First-principles data

Compound	System	Method	VBM depth below vacuum [eV]
Ge2PtSe2Te2	sheet	DFT-HSE06	5.87